PbCoS2 in P4/nmm (spins alternating (100) planes) was studied in DFT-r2SCAN, where its density of states within about 0.4 eV of the Fermi level equals 0.430 states/eV per atom.

Mn3LaO4 in No. 223 was studied in DFT-r2SCAN, where its density of states within about 0.4 eV of the Fermi level equals 0.332 states/eV per atom, its spin polarisation near the Fermi level equals 18.24 % and its largest spin moment on one atom equals 3.719 μB.

Within mBEEF, AlIr6Zn5 in No. 71 (+2% uniaxial strain along [100]) is found to have a density of states within about 0.4 eV of the Fermi level of 0.718 states/eV per atom.

B2Al4N3As3 in P3m1 was studied in DFT-PBEsol, where its density of states within about 0.4 eV of the Fermi level equals 0.187 states/eV per atom.

Within DFT-PBEsol, In6N3PAs2 in No. 156 (P3m1 order with 8% unlike pairs) is found to have a density of states within about 0.4 eV of the Fermi level of 0.134 states/eV per atom and an energy relative to the P3m1 order with 33% unlike pairs of -10.85 meV/atom.

Within DFT (LDA), ordered SnSi2.5Ge1.5C2 in No. 160 is found to have a density of states within about 0.4 eV of the Fermi level of 0.187 states/eV per atom.

Within DFT-PBEsol, Ni5PtCu10 in Cmmm (remark: doubtful) is found to have a density of states within about 0.4 eV of the Fermi level of 1.052 states/eV per atom.

Within DFT-HSE06, NiCu3V12 in No. 139 is found to have a density of states within about 0.4 eV of the Fermi level of 0.794 states/eV per atom.

Within MVS, TiWO4 in No. 109 (+2.4% biaxial strain in the (001) plane) (remark: doubtful: the average over energy may be far from the value at the Fermi level itself, and can even change the other way) is found to have a density of states within about 0.4 eV of the Fermi level of 0.462 states/eV per atom.

NbZr2Hf2S10 in No. 156 (at 2 GPa) was studied in DFT (LDA), where its density of states within about 0.4 eV of the Fermi level equals 0.206 states/eV per atom.

La2YMn4Sn4 in Immm was studied in HISS (remark: not the ground state), where its density of states within about 0.4 eV of the Fermi level equals 0.447 states/eV per atom, its spin polarisation near the Fermi level equals -49.40 % and its largest spin moment on one atom equals 4.531 μB.

Within r²SCAN+SOC, Mo5Ge3 in No. 140 (+0.75% uniaxial strain along [001]) is found to have a density of states within about 0.4 eV of the Fermi level of 0.645 states/eV per atom.

Ga2Al6N4Sb3As in Cm (+1.5% uniaxial strain along [010]) was studied in DFT-r2SCAN, where its density of states within about 0.4 eV of the Fermi level equals 0.186 states/eV per atom, its energy relative to the unstrained cell equals 0.879 meV/atom and its uniaxial stress, positive in tension equals 1.287 GPa.

VHfSe3Te in No. 6 (on the lattice of HfTaSe3Te) was studied in DFT-HSE06, where its density of states within about 0.4 eV of the Fermi level equals 0.263 states/eV per atom, its spin polarisation near the Fermi level equals 41.80 % and its largest spin moment on one atom equals 1.811 μB.

Within HISS, GaMn6ZrGe5 in No. 187 is found to have a density of states within about 0.4 eV of the Fermi level of 0.276 states/eV per atom, a spin polarisation near the Fermi level of -3.55 % and a largest spin moment on one atom of 3.776 μB.

Within r²SCAN-L, In5Te6 in No. 12 is found to have a density of states within about 0.4 eV of the Fermi level of 0.321 states/eV per atom.

Within DFT-HSE06, Sb6AlN3As4 in R3m is found to have a density of states within about 0.4 eV of the Fermi level of 0.158 states/eV per atom.

Within r²SCAN-L, AgAuPt7Pd2 in No. 8 is found to have a density of states within about 0.4 eV of the Fermi level of 1.288 states/eV per atom.

Zn3Au5PdMg3 in No. 44 (+1.5% uniaxial strain along [100]) was studied in r²SCAN+SOC, where its density of states within about 0.4 eV of the Fermi level equals 0.256 states/eV per atom.

Cu3AsSe4 in No. 38 was studied in TM, where its density of states within about 0.4 eV of the Fermi level equals 0.550 states/eV per atom.

Ta6WMo5 in Immm was studied in HSEsol, where its density of states within about 0.4 eV of the Fermi level equals 0.617 states/eV per atom.

BaMn2PSb in I4mm (spins alternating (110) planes) was studied in MVS, where its density of states within about 0.4 eV of the Fermi level equals 0.321 states/eV per atom, its spin polarisation near the Fermi level equals -16.88 % and its largest spin moment on one atom equals 3.647 μB.

Within DFT-PBEsol, Sn4Si3 in R3m (+2% biaxial strain in the (0001) plane) is found to have a density of states within about 0.4 eV of the Fermi level of 0.112 states/eV per atom, an energy relative to the unstrained cell of 7.483 meV/atom and a mean in-plane stress, positive in tension of 2.101 GPa.

Within BEEF-vdW, Co6FeMn in No. 47 is found to have a density of states within about 0.4 eV of the Fermi level of 1.379 states/eV per atom, a spin polarisation near the Fermi level of -20.04 % and a largest spin moment on one atom of 2.177 μB.

Within r²SCAN+rVV10, Ru4IrNiAl6 in P4mm is found to have a density of states within about 0.4 eV of the Fermi level of 0.512 states/eV per atom.

Ti3MoCo2Si2Ge in Pm was studied in DFT-PBEsol, where its density of states within about 0.4 eV of the Fermi level equals 0.573 states/eV per atom.

Within optB88-vdW, ordered Zr0.5Ti2.5S4 in No. 65 (+3% uniaxial strain along [001]) is found to have a density of states within about 0.4 eV of the Fermi level of 0.772 states/eV per atom.

Within SCAN+rVV10, VNb3Se8 in No. 187 (remark: doubtful: a missing or small moment may come from starting with too little spin, or none) is found to have a density of states within about 0.4 eV of the Fermi level of 0.598 states/eV per atom and a spin polarisation near the Fermi level of 4.60 %.

Bi3Pd8Sr4Sb in No. 42 (+3% biaxial strain in the (010) plane, other dimensions held) was studied in r²SCAN-L, where its density of states within about 0.4 eV of the Fermi level equals 0.436 states/eV per atom.

PdTiGe in No. 62 was studied in LAK (remark: doubtful: the average over energy may be far from the value at the Fermi level itself, and can even change the other way), where its density of states within about 0.4 eV of the Fermi level equals 0.394 states/eV per atom.

Within MS-PBEl, Pt3CoNb4Si4 in No. 6 is found to have a density of states within about 0.4 eV of the Fermi level of 0.532 states/eV per atom.

Ti3Nb2V2N7 in R3m (+1.5% biaxial strain in the (0001) plane) was studied in DFT-r2SCAN, where its density of states within about 0.4 eV of the Fermi level equals 0.594 states/eV per atom and its mean in-plane stress, positive in tension equals 6.674 GPa.